Simulation summary

## tetragonal LaAu4 in I4/mmm
DFT (PBEsol) results
density of states within about 0.4 eV of the Fermi level: 0.380 states/eV per atom
shear modulus (Hill average): 19.37 GPa
Young's modulus (Hill average): 55.04 GPa
elastic constant C11: 158.8 GPa
elastic constant C12: 112.7 GPa
elastic constant C13: 86.81 GPa

## vanadium diselenide (VSe2), I_Se defect in a sheet, x_I = 7.14%
DFT (PBEsol) results
density of states within about 0.4 eV of the Fermi level: 0.471 states/eV per atom
spin polarisation near the Fermi level: -30.34 %
net spin moment of the cell: 5.921 μB
largest spin moment on one atom: 0.797 μB

## Ge6Si5C3 in Cm
HSE06 hybrid DFT results
density of states within about 0.4 eV of the Fermi level: 0.023 states/eV per atom

## tetragonal Au4Ag3Al in P4/mmm, neutral v_Au defect (13-fold site), calculated in a cell of 32 atoms
r2SCAN meta-GGA results
density of states within about 0.4 eV of the Fermi level: 0.279 states/eV per atom

## C54 titanium disilicide, Rh_Ti defect, 1/12 substitution
DFT (PBEsol) results
density of states within about 0.4 eV of the Fermi level: 0.347 states/eV per atom

## NbWSi3C5 in P3m1, neutral C vacancy (site 4 of 5), 40-atom cell
HISS+SOC results
density of states within about 0.4 eV of the Fermi level: 0.176 states/eV per atom

## cubic MgRuNiGa in F-43m, neutral v_Ni defect, calculated in a cell of 32 atoms
r2SCAN meta-GGA results
density of states within about 0.4 eV of the Fermi level: 0.449 states/eV per atom

## cubic IrSn2 in Fm-3m, Zr_Ir defect, 1/8 substitution
DFT (PBEsol) results
density of states within about 0.4 eV of the Fermi level: 0.455 states/eV per atom

## Ba4Ru4AsP3 in I4mm
BEEF-vdW results
density of states within about 0.4 eV of the Fermi level: 0.617 states/eV per atom

## delta-FeAl3Si2 in Pbcn, Ga_Si defect, 1/8 substitution
r2SCAN+rVV10 results
density of states within about 0.4 eV of the Fermi level: 0.247 states/eV per atom

## tetragonal TiPd5Si in P4/mmm, neutral Ti_Pd defect (12-fold site), calculated in a cell of 28 atoms
r2SCAN+SOC results
density of states within about 0.4 eV of the Fermi level: 0.456 states/eV per atom

## orthorhombic La2Au3Ag in Fmmm, Hg_Au defect (site 1 of 2), 1/18 substitution
HSE03 results
density of states within about 0.4 eV of the Fermi level: 0.652 states/eV per atom

## orthorhombic CaZnSn in Pnma
r2SCAN+SOC results
density of states within about 0.4 eV of the Fermi level: 0.216 states/eV per atom

## C15 TiCo2 in Fd-3m
DFT-LDA results
density of states within about 0.4 eV of the Fermi level: 1.404 states/eV per atom

## cubic TiCr2 in Fd-3m, Na_Ti defect, 1/8 substitution
DFT-LDA results
density of states within about 0.4 eV of the Fermi level: 0.941 states/eV per atom

## cubic HfPd3 in Pm-3m
WC results
remark: doubtful: the average over energy may be far from the value at the Fermi level itself, and can even change the other way
density of states within about 0.4 eV of the Fermi level: 0.609 states/eV per atom

## TiWCo3Al3 in P-4m2, Ni substituting for Co (next to 4 Al, 4 Co and 4 W), 1 in 12
HSE06 hybrid DFT results
density of states within about 0.4 eV of the Fermi level: 0.272 states/eV per atom
spin polarisation near the Fermi level: -22.22 %
net spin moment of the cell: 25.93 μB
largest spin moment on one atom: 2.175 μB

## Ca2MgCu3Sn4 in C222, Hf substituting for Ca, 1 in 6
r2SCAN meta-GGA results
density of states within about 0.4 eV of the Fermi level: 0.310 states/eV per atom

## orthorhombic Hf2TaMoSi2 in Pmc2_1, neutral v_Ta defect, calculated in a cell of 24 atoms
HSE06 hybrid DFT results
density of states within about 0.4 eV of the Fermi level: 0.291 states/eV per atom

## cubic MgHfPtPd in F-43m, neutral Hf_Pt defect, calculated in a cell of 32 atoms
revTPSS results
density of states within about 0.4 eV of the Fermi level: 0.637 states/eV per atom

## rhombohedral PtNi2Cu4 in R3m, Co_Cu defect (next to 6 Cu, 3 Ni and 3 Pt), x_Co = 6.25%
r2SCAN meta-GGA results
density of states within about 0.4 eV of the Fermi level: 0.709 states/eV per atom
spin polarisation near the Fermi level: -42.91 %
net spin moment of the cell: 4.966 μB
largest spin moment on one atom: 2.002 μB

## Cr2GaC MAX phase in P63/mmc
r2SCAN meta-GGA results
density of states within about 0.4 eV of the Fermi level: 0.816 states/eV per atom

## orthorhombic Ti3VN4 in Cmmm
MS0 results
density of states within about 0.4 eV of the Fermi level: 0.469 states/eV per atom

## tetragonal Ca2Pt7GaSi3 in I-4m2, La_Ca defect, 1/4 substitution
r2SCAN+SOC results
density of states within about 0.4 eV of the Fermi level: 0.320 states/eV per atom

## Zr3AlC2 MAX phase, Bi_Zr defect (6-fold site), 1/18 substitution
HSE06 hybrid DFT results
density of states within about 0.4 eV of the Fermi level: 0.238 states/eV per atom

## V4N2PAs in P-6m2
DFT (PBEsol) results
density of states within about 0.4 eV of the Fermi level: 0.701 states/eV per atom

## trigonal Ni4Ag3In3 in P-3m1, Ga_In defect (11-fold site), 1/9 substitution
HSE06 hybrid DFT results
density of states within about 0.4 eV of the Fermi level: 0.378 states/eV per atom

## tetragonal Ti11PbAu4 in I4_1/amd, two solute atoms far from each other
HSE12s results
density of states within about 0.4 eV of the Fermi level: 0.694 states/eV per atom

## Fe2Ga2S5, Al_Fe defect in a sheet, 1/8 substitution
DFT (PBEsol) results
remark: not the ground state; doubtful: the cells may be in different spin or electronic states, so their differences needn't come from the stated change
density of states within about 0.4 eV of the Fermi level: 0.361 states/eV per atom

## trigonal Mg2Tl in P31m
DFT (PBEsol) results
density of states within about 0.4 eV of the Fermi level: 0.370 states/eV per atom

## tetragonal Mg4Sc5Au in P4/mmm, neutral v_Sc defect (site 1 of 3), calculated in a cell of 40 atoms
BLYP results
density of states within about 0.4 eV of the Fermi level: 1.107 states/eV per atom

## tetragonal ordered ScHf1.5Zr0.5Zn3 in I4mm
r2SCAN meta-GGA results
density of states within about 0.4 eV of the Fermi level: 0.622 states/eV per atom
energy of mixing from ScZr2Zn3 and ScHf2Zn3 in the P4/mmm structure: -0.185 meV/atom